Simulation summary

HSE06 hybrid DFT predicts that orthorhombic Au2CdPbS4 (gold cadmium lead sulfide) (Pmn21) has a calculated E_g (direct) of 0.871 eV.